DFT results

We ran AM05 on a neutral vacant O site (5-fold site) in K3NbO8 in I-42m (vs. pure elements, 24 atoms/cell) (remark: doubtful: it includes the strain energy of another functional's geometry) and found that its ΔEf is 0.0 eV.
We ran PBE+D3 on the (10-10) surface of CaHgSb in P-62m (20.7 Å film) (remark: doubtful) and found that its density of states within about 0.2 eV of the Fermi energy is 0.268 states/eV per atom.